Calculated properties

crystal	case	theory	remark	Cu-N bond length in the transition state (breaking bond) [Å]	q_Bader(ads) at the TS [e]	ZPE(TS) − ZPE(reactant state) [eV]
reaction Cu(CH3N(CH3)CH2C(CH3)O)(dmap)* → Cu(dmap)* + CH3N(CH3)CH2C(CH3)O* on Al/Cu-terminated η2-CuAl(001) (axes b < c < a)	dmap: 1-dimethylamino-2-propoxide	rev-vdW-DF2	the saddle has no imaginary mode on a rigid slab	2.76	-2.05	-0.02